Calculated properties

HSE06 run on Ba3Mg2Al7 in R-3m, Hg dopant on an Al site (Hg_Al) (6-fold site), substitution level 1/28 finished: density of states within about 0.4 eV of the Fermi level = 0.396 states/eV per atom
r2SCAN+rVV10 run on alpha-Ga4GeO8, P dopant on an O site (P_O) (next to 1 Ga and 2 Ge), substitution level 1/24 finished: net spin moment of the cell = 1 μB, largest spin moment on one atom = 0.437 μB
HSE06 run on KNa2P in Fm-3m finished: theoretical band gap = 1.72 eV
PBEsol run on Co6BGe2 in P-62m finished: magnetic moment = 0.59 μB/atom
r2SCAN run on Mg3Zn2 in C2/m, Cd dopant on a Zn site (Cd_Zn), substitution level 1/12 finished: lattice constant a = 8.975 Å, lattice constant b = 5.551 Å, lattice constant c = 4.470 Å, mean distance from the doped site to its 10 nearest neighbours = 2.946 Å, change in volume per atom = 1.482 %
HSE06 run on Y4Zr3O12 in P-1, Hf dopant on a Zr site (Hf_Zr) (site 2 of 2), substitution level 1/6 (remark: doubtful: two programs disagree under PBEsol) finished: substitution energy = -0.10 eV
MACE-MPA-0 (machine-learned potential) run on Ti8C2N in C2/m, (001) surface, 9.0 Å film finished: surface energy = 1.87 J/m2
v2-sregTM run on Ta3V2C5, thin film exposing the (100) face, thickness ≈ 9 Å, indexed as {211} in the underlying cubic cell finished: density of states within about 0.2 eV of the Fermi level = 0.352 states/eV per atom
PBEsol run on La2Ce4CoSn2 in Amm2 finished: theoretical band gap = 0.00 eV
HSEsol run on IrRhCoAl3(110) slab in P4mm, 6.2 Å thin film (remark: doubtful: it includes the strain energy of another functional's geometry) finished: surface energy = 2.38 J/m2
PBEsol run on langasite-type Ba3Ga3Si2NbO14, Al dopant on a Si site (Al_Si), substitution level 1/4 finished: net spin moment of the cell = 1 μB, largest spin moment on one atom = 0.278 μB
PBEsol run on HfZrSn2S8 in I-4m2, neutral Sn vacancy (V_Sn) (site 1 of 2), pure-element reservoirs, 24-atom supercell finished: formation energy = 3.21 eV
mBEEF run on Ni3AlAg2Cu9 in Cm (remark: doubtful: it includes the strain energy of another functional's geometry) finished: formation energy = 0.02 eV/atom
PBEsol run on ZrMnRh2(110) slab in Fm-3m, 8.9 Å thin film finished: magnetic moment = 1.08 μB/atom
PBEsol run on double perovskite Sr2CoNbO6 in Fm-3m, Cl dopant on an O site (Cl_O), substitution level 1/24 (remark: doubtful) finished: substitution energy = 3.63 eV
HSE06 run on Ni10Sn3 in P63/m, In dopant on a Sn site (In_Sn), substitution level 1/6 finished: density of states within about 0.4 eV of the Fermi level = 0.639 states/eV per atom
optB86b-vdW run on Hf2WIrO8 in Cmmm finished: theoretical gap between filled and empty levels = 0.000 eV
PBEsol run on NaF3(11-20) slab in R-3m, 7.4 Å thin film finished: electron affinity = 6.05 eV
PBEsol run on KZnP in P63/mmc finished: formation energy = -0.45 eV/atom
HSE06 run on Tl2HgGeTe4(100) slab in I-42m, 8.3 Å thin film finished: ionization potential = 5.61 eV
mBEEF run on LaMnF5 in C2/c (remark: not the ground state) finished: largest spin moment on one atom = 4.650 μB
HSE06 run on Zn4SSeTe2 in R3m, neutral Te vacancy (V_Te) (site 2 of 2), pure-element reservoirs, 32-atom supercell finished: formation energy = 3.30 eV
B1WC run on KCNSe in P21/c, Rb substituting for K, 1 in 8 finished: theoretical widest gap near the Fermi level = 4.778 eV, theoretical gap between filled and empty levels = 4.778 eV
HISS+SOC run on SnGe6 in P-1 finished: theoretical widest gap near the Fermi level = 0.453 eV, theoretical gap between filled and empty levels = 0.453 eV
PBEsol run on MnPdTe in R3m finished: lattice constant a = 4.387 Å, lattice constant c = 10.82 Å
PBEsol run on BaCu2Sb2(100) slab in P4/nmm, 6.9 Å thin film finished: density of states within about 0.2 eV of the Fermi level = 0.432 states/eV per atom
PET-MAD-S 1.6 (machine-learned potential) run on ZrAsS(100) slab in Immm, 7.2 Å thin film finished: surface energy = 1.32 J/m2
r2SCAN run on dimolybdenum nitride (Mo2N) in Pmmn, (100) slab, 5.7 Å thin film finished: surface energy = 2.68 J/m2
r2SCAN+SOC run on Ca2LaYIr2Zn2 in C2 finished: density of states within about 0.4 eV of the Fermi level = 0.610 states/eV per atom
r2SCAN+SOC run on NbAu2 in P6/mmm, Pt dopant on an Au site (Pt_Au), Pt doping level: 3.12% (remark: doubtful: the cells may differ in a second way, such as a distortion that only some of them made, so their differences needn't come from the stated change) finished: density of states within about 0.4 eV of the Fermi level = 0.335 states/eV per atom
r2SCAN run on CsPdBr3(010) slab in C2/m, 5.4 Å thin film finished: ionization potential = 6.50 eV
PET-OMAD-S (machine-learned potential) run on HfPd2Cu in Pmmn finished: lowest optical phonon at the zone centre (negative if imaginary) = 89.49 cm⁻¹